Calculated properties

According to r2SCAN meta-GGA, a Zn atom (bonded to 4 O; 2.99 Å from the defect) at an O vacancy holding two H (charge 0; as two H on metals; the missing O was bonded to 1 Ga and 3 Zn; nearest metals Ga at 1.8 Å, Zn at 2.1 Å, Zn at 2.2 Å, Zn at 3.1 Å and Zn at 3.2 Å) in amorphous GaZnO_x (Ga/Zn = 1/2) (remark: such values missed their lab check; a learned potential made the glass; includes a lasting rearrangement of the glass) has a ⁶⁷Zn C_Q of 28.1 MHz and a η$_Q$ of 0.36.
At the r2SCAN meta-GGA level, a Zn atom (bonded to 4 O; 2.36 Å from the defect) at interstitial H (charge -1; as a hydroxyl; nearest metals Zn at 2.4 Å, Zn at 2.4 Å, Zn at 2.6 Å, Zn at 2.7 Å and Zn at 3.2 Å) in amorphous GaZnO_x (Ga/Zn = 1/1) (remark: such values missed their lab check; a learned potential made the glass; metals trap two of the electrons; includes a lasting rearrangement of the glass) shows a ⁶⁷Zn C_Q of 39.4 MHz and a η$_Q$ of 0.38.
According to r2SCAN meta-GGA, a Zn atom (bonded to 4 O; 3.36 Å from the defect) at interstitial H (charge -1; as H on metal; nearest metals Zn at 1.7 Å, In at 1.9 Å, Zn at 2.7 Å, Zn at 2.8 Å and Zn at 3.0 Å) in amorphous InZnO_x (In/Zn = 1/5) (remark: such values missed their lab check; a learned potential made the glass; usually not the lowest form at this charge; includes a lasting rearrangement of the glass) has a ⁶⁷Zn C_Q of -15.2 MHz and a η$_Q$ of 0.52.
According to r2SCAN meta-GGA, a Zn atom (bonded to 4 O; 3.56 Å from the defect) at interstitial H (charge -1; as H on metal; nearest metals Zn at 1.7 Å, Zn at 1.8 Å, Zn at 2.8 Å, Zn at 3.3 Å and Zn at 3.4 Å) in amorphous GaZnO_x (Ga/Zn = 1/5) (remark: such values missed their lab check; a learned potential made the glass; usually not the lowest form at this charge) has a ⁶⁷Zn C_Q of 25.9 MHz and a η$_Q$ of 0.35.